DFT results

According to DFT-LDA, neutral Sr on the Sn site in Sn2Ag2Sr (space group I4/mmm, #139) (supercell of 25 atoms) has a density of states within about 0.4 eV of the Fermi level of 0.347 states/eV per atom.